N_O-F complex near the a-Al$_2$O$_3$/a-InGaZnO$_4$ interface, 6.5 angstroms inside the InGaZnO$_4$ (amorphous) from interface 1 by DFT-HSE06 (remark: one site in one model; a metastable level; includes a wider rearrangement of the stack; its depth differs with its charge; this method missed its lab check) → (+3/+2) charge transition level above the VBM of amorphous InGaZnO$_4$ 1.58 eV, (-1/-2) charge transition level above the VBM of amorphous InGaZnO$_4$ 1.34 eV
interstitial carbon near the interface between amorphous SiO$_2$ and the underlying amorphous InGaZnO$_4$, interface 2, 1.4 Å into a-InGaZnO$_4$, charge +2: bonded to 1 Ga + 2 O, charge 0: bonded to 2 O + 1 Zn by TASK (remark: one site in one model; a metastable level in HSE06; the glass itself may hold the carrier; includes a wider rearrangement of the stack; not converged with the cell's size; the same calculation in HSE06 missed its lab check) → (+2/+1) charge transition level above the VBM of amorphous InGaZnO$_4$ 2.24 eV
near-interface In_Hf in an a-HfO$_2$/a-InGaZnO$_4$ stack, layer: amorphous HfO$_2$, distance from interface 1: 0.4 Å, bonded atoms: 6 O by DFT-r2SCAN (remark: one site in one model; a metastable level in HSE06; includes a wider rearrangement of the stack; involves a charge at which the stack's own anions bond to each other; not converged with the cell's size; the same calculation in HSE06 missed its lab check) → (+1/0) charge transition level above the VBM of amorphous InGaZnO$_4$ 0.83 eV